First-principles data

Formula, Space group, System, experimental value, Theory, Remark, Electron affinity [eV]
ordered PbSe0.5Te0.5 (11-20), "R-3m, No. 166", 4.4-Å-thick slab, -, DFT (LDA), -, 3.59
2H-gallium(II) sulfide, -, "2D form, 1 monolayer", -, HSE06@PBE, -, 3.52
t-hafnia (100), -, 21.6-Å-thick slab, HfO2 (phase not stated): electron affinity = 2.5 eV, PW91, -, 2.25
beta-Ge3N4, P63/m, "(0001) surface, 6.2 Å film", -, DFT-PBE, -, 4.98
skippenite (Bi2Se2Te), -, "2D form, thickness of 3 layers", -, r2SCAN+D4, -, 4.74
ordered Sn0.5Ge0.5S0.5Se0.5, "Pmc21, No. 26", "2D form, thickness of 4 layers", -, rev-vdW-DF2, doubtful, 4.54
In3GaTe4, Pm, "sheet, 2 layers", -, r2SCAN+D3(BJ), doubtful, 4.10
BiMgK (100), "P4/nmm, No. 129", 4.9-Å-thick slab, -, DFT-PBEsol, -, 2.36
caesium oxide (11-20), "R-3m, No. 166", 8.5-Å-thick slab, Cs2O (R-3m): electron affinity = 0.6 eV, DFT (r2SCAN), -, 1.05
ordered In0.75Ga0.25N (11-20), "R3m, No. 160", 5.2-Å-thick slab, -, hybrid DFT (HSE06), -, 4.27
baddeleyite-type NbNO, P21/c, "(001) surface, 10.2 Å film", -, DFT-PBE, -, 5.20
ordered Mg0.5Zn0.5O (010), "C2/m, No. 12", 4.5-Å-thick slab, -, DFT (r2SCAN), -, 3.93
lithium oxide (111), "Fm-3m, No. 225", 7.9-Å-thick slab, -, MS2, -, 0.86
Hf3ZrSSe7, Cm, "sheet, 2 layers", -, PBE+D3(BJ), -, 5.12
rock salt magnesium oxide (110), -, 13.4-Å-thick slab, MgO (Fm-3m): electron affinity = 1 eV, DFT-PBEsol, -, 2.52
rhodium(III) sulfide, -, "(0001) thin film, roughly 8 angstroms thick", -, WC, -, 4.97
ordered InTe0.5Se0.5, -, 2D form, -, DFT-PBE, doubtful, 4.19
BiSb3Se2Te4, -, "neutral selenium monovacancy (next to 1 Bi and 5 Sb) in a sheet, 20-atom supercell", -, HSEsol, -, 4.17
ZnHg2TeS2 (100), "Imm2, No. 44", 6.4-Å-thick slab, -, hybrid DFT (HSE06), -, 3.99
iron diboride (100), "Pnma, No. 62", 4.8-Å-thick slab, -, LAK, -, 5.02
ordered Sc0.5In0.25Ga0.25N (110), "P4/mmm, No. 123", 9.0-Å-thick slab, -, DFT-PBEsol, -, 3.81
alpha-tin (001), "Fd-3m, No. 227", H-terminated 9.8 Å slab, -, DFT-PBEsol, -, 4.18
SnMgSTe (11-20), "R3m, No. 160", 6.1-Å-thick slab, -, DFT (LDA), -, 3.69
ordered MoS0.5Se1.5, "Pmn21, No. 31", "2D form, thickness of 2 layers", -, HSEsol, doubtful, 4.39
Pb5S4Te, I4/m, "(110) surface, 6.7 Å film", -, HSE06@PBE, -, 3.18
BiSbSeTe2, -, 2D form, -, r2SCAN+D3(BJ), doubtful, 4.52
Li2HCl, R-3m, "(11-20) surface, 5.0 Å film", -, HSE06@PBE, -, 1.48
LaSbOSe2 (100), "P4/nmm, No. 129", 8.1-Å-thick slab, -, LAK, -, 4.08
VCa2N3 (001), "C2/c, No. 15", 5.7-Å-thick slab, -, PBE0, -, 1.85
ZrO2, -, "(100) film, about 7 Å thick, with Se for the outermost O", -, DFT-PBEsol, -, 5.26
W2MoS4Se2, Cm, "sheet, 2 layers", -, PBE+D3(BJ), doubtful, 4.45
zinc-blende GaN, F-43m, "(110) surface, 6.4 Å film", GaN (P63mc): electron affinity = 4.1 eV (n-type), HSE06@PBE, -, 3.87